Calculated properties

We ran r2SCAN on potassium tellurate(VI) (K₂TeO₄) (space group I4/mmm, tetragonal) and found that its elastic stiffness coefficient c13 is 30.11 GPa, its elastic stiffness coefficient c33 is 115.5 GPa, its elastic stiffness coefficient c44 is 19.07 GPa, its VRH Poisson's ratio is 0.265, its longitudinal sound velocity v_l (polycrystalline) is 5.625 km/s and its polycrystalline transverse sound velocity is 3.181 km/s.
We ran r2SCAN on CdS₄SiTl₂ (space group I-42m, tetragonal) (cell parameters taken from Tl₂CdGeS₄) and found that its elastic stiffness coefficient c13 is 14.87 GPa, its elastic stiffness coefficient c33 is 95.35 GPa, its elastic stiffness coefficient c44 is 7.41 GPa, its VRH Poisson's ratio is 0.331, its longitudinal sound velocity v_l (polycrystalline) is 2.894 km/s and its polycrystalline transverse sound velocity is 1.456 km/s.
We ran PBEsol on Ba₂CoNiSb₂ (space group P-6m2, hexagonal) and found that its elastic stiffness coefficient c13 is 31.47 GPa, its elastic stiffness coefficient c33 is 80.02 GPa, its elastic stiffness coefficient c44 is 26.93 GPa, its maximum atom-resolved spin moment is 1.159 μ_B, its VRH Poisson's ratio is 0.317 and its longitudinal sound velocity v_l (polycrystalline) is 3.652 km/s.
When BeHgSe₄Si (space group I-4, tetragonal) is calculated with PBEsol, the elastic stiffness coefficient c13 is 37.15 GPa, the elastic stiffness coefficient c33 is 66.66 GPa, the elastic stiffness coefficient c44 is 34.47 GPa, the VRH Poisson's ratio is 0.268, the longitudinal sound velocity v_l (polycrystalline) is 3.694 km/s and the polycrystalline transverse sound velocity is 2.080 km/s.
We ran r2SCAN+rVV10 on Ca₂CdO₂S₂Zn (space group P3m1, trigonal) and found that its elastic stiffness coefficient c13 is 53.77 GPa, its elastic stiffness coefficient c33 is 115.3 GPa, its elastic stiffness coefficient c44 is 32.70 GPa, its VRH Poisson's ratio is 0.308, its longitudinal sound velocity v_l (polycrystalline) is 5.525 km/s and its polycrystalline transverse sound velocity is 2.911 km/s.
When La₂O₆SnSr (space group R-3, rhombohedral) is calculated with SG4, the elastic stiffness coefficient c13 is 38.10 GPa, the elastic stiffness coefficient c33 is 137.2 GPa, the elastic stiffness coefficient c44 is 38.31 GPa, the VRH Poisson's ratio is 0.281, the longitudinal sound velocity v_l (polycrystalline) is 5.035 km/s and the polycrystalline transverse sound velocity is 2.776 km/s.
We ran r2SCAN on BrCa₄IP₂ (space group R-3m, rhombohedral) and found that its elastic stiffness coefficient c13 is 19.35 GPa, its elastic stiffness coefficient c33 is 58.38 GPa, its elastic stiffness coefficient c44 is 20.11 GPa, its VRH Poisson's ratio is 0.236, its longitudinal sound velocity v_l (polycrystalline) is 4.699 km/s and its polycrystalline transverse sound velocity is 2.763 km/s.
We ran PBEsol on AgGa₂Ta (space group P4/mmm, tetragonal) (cell parameters taken from TaCuGa₂) and found that its elastic stiffness coefficient c13 is 166.7 GPa, its elastic stiffness coefficient c33 is 309.5 GPa, its elastic stiffness coefficient c44 is 91.34 GPa, its VRH Poisson's ratio is 0.331, its longitudinal sound velocity v_l (polycrystalline) is 5.301 km/s and its polycrystalline transverse sound velocity is 2.663 km/s.
We ran r2SCAN on Mn₄Pt₃ (space group R3, rhombohedral) (remark: not the ground state) and found that its elastic stiffness coefficient c13 is 88.37 GPa, its elastic stiffness coefficient c33 is 227.5 GPa, its elastic stiffness coefficient c44 is 48.80 GPa, its maximum atom-resolved spin moment is 4.083 μ_B, its VRH Poisson's ratio is 0.326 and its longitudinal sound velocity v_l (polycrystalline) is 4.119 km/s.
When aluminium(II) oxide (AlO) (space group P4₁2₁2, tetragonal) (cell parameters taken from GaO) is calculated with r2SCAN, the elastic stiffness coefficient c13 is 53.80 GPa, the elastic stiffness coefficient c33 is 187.8 GPa, the elastic stiffness coefficient c44 is 52.58 GPa, the VRH Poisson's ratio is 0.269, the longitudinal sound velocity v_l (polycrystalline) is 8.060 km/s and the polycrystalline transverse sound velocity is 4.532 km/s.
We ran r2SCAN+D3(BJ) on Sr2TeCl2 (space group R-3m) and found that its elastic stiffness coefficient c13 is 10.12 GPa, its elastic stiffness coefficient c33 is 18.22 GPa, its elastic stiffness coefficient c44 is 6.47 GPa and its VRH Poisson's ratio is 0.280.
We ran r2SCAN on Hf₃NiPt₂Si₃ (space group P3m1, trigonal) and found that its elastic stiffness coefficient c13 is 111.2 GPa, its elastic stiffness coefficient c33 is 296.4 GPa, its elastic stiffness coefficient c44 is 75.77 GPa, its VRH Poisson's ratio is 0.300, its longitudinal sound velocity v_l (polycrystalline) is 4.987 km/s and its polycrystalline transverse sound velocity is 2.664 km/s.
We ran LDA on CsSScSe (space group R3m, rhombohedral) and found that its elastic stiffness coefficient c13 is 32.66 GPa, its elastic stiffness coefficient c33 is 115.6 GPa, its elastic stiffness coefficient c44 is 34.53 GPa, its VRH Poisson's ratio is 0.252, its longitudinal sound velocity v_l (polycrystalline) is 4.520 km/s and its polycrystalline transverse sound velocity is 2.601 km/s.
We ran PBEsol on FeIr₈ (space group I4/mmm, tetragonal) and found that its elastic stiffness coefficient c13 is 236.8 GPa, its elastic stiffness coefficient c33 is 589.0 GPa, its elastic stiffness coefficient c44 is 268.3 GPa, its maximum atom-resolved spin moment is 2.059 μ_B, its VRH Poisson's ratio is 0.236 and its longitudinal sound velocity v_l (polycrystalline) is 5.541 km/s.
When xenon(IV) fluoride (XeF₄) (space group I4/m, tetragonal) (under 4 GPa pressure) is calculated with r2SCAN+D3(BJ), the elastic stiffness coefficient c13 is 24.08 GPa, the elastic stiffness coefficient c33 is 61.46 GPa, the elastic stiffness coefficient c44 is 14.44 GPa and the VRH Poisson's ratio is 0.295.
We ran PBEsol on Co₅MoPtTa (space group P4/mmm, tetragonal) and found that its elastic stiffness coefficient c13 is 206.2 GPa, its elastic stiffness coefficient c33 is 406.2 GPa, its elastic stiffness coefficient c44 is 190.2 GPa, its maximum atom-resolved spin moment is 0.419 μ_B, its VRH Poisson's ratio is 0.272 and its longitudinal sound velocity v_l (polycrystalline) is 6.028 km/s.
When LaRuVSi2 (space group I-4m2) is calculated with PBEsol, the elastic stiffness coefficient c13 is 102.2 GPa, the elastic stiffness coefficient c33 is 193.2 GPa, the elastic stiffness coefficient c44 is 40.41 GPa, the maximum atom-resolved spin moment is 0.639 μ_B, the VRH Poisson's ratio is 0.360 and the longitudinal sound velocity v_l (polycrystalline) is 5.319 km/s.
When Cu₄MgTi₃ (space group R-3m, rhombohedral) is calculated with PBEsol, the elastic stiffness coefficient c13 is 76.10 GPa, the elastic stiffness coefficient c33 is 226.4 GPa, the elastic stiffness coefficient c44 is 38.92 GPa, the maximum atom-resolved spin moment is 0.599 μ_B, the VRH Poisson's ratio is 0.345 and the longitudinal sound velocity v_l (polycrystalline) is 5.462 km/s.
When HfTiNbGa (space group P4mm) (on the lattice of HfTiNbSn) is calculated with PBEsol, the elastic stiffness coefficient c13 is 70.86 GPa, the elastic stiffness coefficient c33 is 131.2 GPa, the elastic stiffness coefficient c44 is 50.31 GPa, the VRH Poisson's ratio is 0.323, the longitudinal sound velocity v_l (polycrystalline) is 4.023 km/s and the polycrystalline transverse sound velocity is 2.059 km/s.
When D022 titanium trialuminide (space group I4/mmm, tetragonal) is calculated with HSE06, the elastic stiffness coefficient c13 is 46.88 GPa, the elastic stiffness coefficient c33 is 235.0 GPa, the elastic stiffness coefficient c44 is 101.0 GPa, the VRH Poisson's ratio is 0.173, the longitudinal sound velocity v_l (polycrystalline) is 8.424 km/s and the polycrystalline transverse sound velocity is 5.296 km/s. In experiments on TiAl3 (I4/mmm), the C13 is 45.5 GPa (tetragonal, single crystal), the C33 is 217.5 GPa (tetragonal, single crystal), the C44 is 92 GPa (tetragonal, single crystal) and the Poisson's ratio is 0.18.
When SiSrZn (space group P-6m2, hexagonal) is calculated with r2SCAN, the elastic stiffness coefficient c13 is 19.62 GPa, the elastic stiffness coefficient c33 is 95.17 GPa, the elastic stiffness coefficient c44 is 32.51 GPa, the VRH Poisson's ratio is 0.197, the longitudinal sound velocity v_l (polycrystalline) is 5.140 km/s and the polycrystalline transverse sound velocity is 3.158 km/s.
When CoIr₂Nb (space group P4/mmm, tetragonal) is calculated with PBEsol, the elastic stiffness coefficient c13 is 227.8 GPa, the elastic stiffness coefficient c33 is 488.1 GPa, the elastic stiffness coefficient c44 is 221.4 GPa, the VRH Poisson's ratio is 0.251, the longitudinal sound velocity v_l (polycrystalline) is 5.900 km/s and the polycrystalline transverse sound velocity is 3.403 km/s.
When Pt₃Zr (space group I4/mmm, tetragonal) is calculated with PBEsol, the elastic stiffness coefficient c13 is 193.4 GPa, the elastic stiffness coefficient c33 is 353.8 GPa, the elastic stiffness coefficient c44 is 124.6 GPa, the VRH Poisson's ratio is 0.311, the longitudinal sound velocity v_l (polycrystalline) is 4.703 km/s and the polycrystalline transverse sound velocity is 2.464 km/s.
When Mo2RhAl (space group P4/mmm) (on the lattice of Mo2RhCo) is calculated with r2SCAN, the elastic stiffness coefficient c13 is 278.4 GPa, the elastic stiffness coefficient c33 is 362.5 GPa, the elastic stiffness coefficient c44 is 204.5 GPa, the VRH Poisson's ratio is 0.333, the longitudinal sound velocity v_l (polycrystalline) is 7.023 km/s and the polycrystalline transverse sound velocity is 3.512 km/s.
We ran r2SCAN on Al₂Co₄CrFe (space group R-3m, rhombohedral) and found that its elastic stiffness coefficient c13 is 93.68 GPa, its elastic stiffness coefficient c33 is 431.8 GPa, its elastic stiffness coefficient c44 is 100.1 GPa, its maximum atom-resolved spin moment is 2.926 μ_B, its VRH Poisson's ratio is 0.263 and its longitudinal sound velocity v_l (polycrystalline) is 7.049 km/s.
When In2Al3AsP4 (space group R3m) is calculated with PBEsol, the elastic stiffness coefficient c13 is 41.77 GPa, the elastic stiffness coefficient c33 is 144.8 GPa, the elastic stiffness coefficient c44 is 32.82 GPa, the VRH Poisson's ratio is 0.284, the hardness (Vickers, empirical estimate) is 5.703 GPa and the longitudinal sound velocity v_l (polycrystalline) is 5.811 km/s.
When AgHfPd (space group I4mm, tetragonal) is calculated with PBEsol, the elastic stiffness coefficient c13 is 112.7 GPa, the elastic stiffness coefficient c33 is 261.6 GPa, the elastic stiffness coefficient c44 is 71.67 GPa and the VRH Poisson's ratio is 0.337.
When Mg6SnSSe6 (space group R3m) is calculated with r2SCAN, the elastic stiffness coefficient c13 is 38.21 GPa, the elastic stiffness coefficient c33 is 125.9 GPa, the elastic stiffness coefficient c44 is 44.45 GPa, the VRH Poisson's ratio is 0.236, the longitudinal sound velocity v_l (polycrystalline) is 5.294 km/s and the polycrystalline transverse sound velocity is 3.113 km/s.
When CaAl2SnO6 (space group P-3m1) is calculated with rev-vdW-DF2, the elastic stiffness coefficient c13 is 153.2 GPa, the elastic stiffness coefficient c33 is 225.2 GPa, the elastic stiffness coefficient c44 is 97.19 GPa and the VRH Poisson's ratio is 0.338.
When BGaN₂ (space group P-4m2, tetragonal) is calculated with PBEsol, the elastic stiffness coefficient c13 is 176.4 GPa, the elastic stiffness coefficient c33 is 504.6 GPa, the elastic stiffness coefficient c44 is 212.5 GPa, the VRH Poisson's ratio is 0.225, the hardness (Vickers, empirical estimate) is 26.91 GPa and the longitudinal sound velocity v_l (polycrystalline) is 9.653 km/s.
We ran HSE06 on GaHfMg₂ (space group P4/mmm, tetragonal) and found that its elastic stiffness coefficient c13 is 40.35 GPa, its elastic stiffness coefficient c33 is 136.2 GPa, its elastic stiffness coefficient c44 is 65.38 GPa, its VRH Poisson's ratio is 0.224, its longitudinal sound velocity v_l (polycrystalline) is 4.782 km/s and its polycrystalline transverse sound velocity is 2.853 km/s.
We ran PBEsol on MgZn4SSe4 (space group I-4m2) and found that its elastic stiffness coefficient c13 is 52.70 GPa, its elastic stiffness coefficient c33 is 86.30 GPa, its elastic stiffness coefficient c44 is 32.61 GPa, its VRH Poisson's ratio is 0.325, its longitudinal sound velocity v_l (polycrystalline) is 4.552 km/s and its polycrystalline transverse sound velocity is 2.318 km/s.